Calculated properties

With r²SCAN, we obtain for a (0001) slab of TaNb<sub>2</sub>AuC<sub>2</sub>S (space group R3m, rhombohedral) (remark: on the Au side of (0001), next to Au) a r2SCAN H<sub>2</sub>O* dissociation barrier of 1.63 eV, a r2SCAN activation energy for H<sub>2</sub>O dissociation from the gas phase of 1.36 eV, a r2SCAN dissociative adsorption energy of H<sub>2</sub>O (adjacent fragments) of 0.85 eV and a DFT-r2SCAN transition-state energy for bond cleavage in H<sub>2</sub>O of 1.36 eV.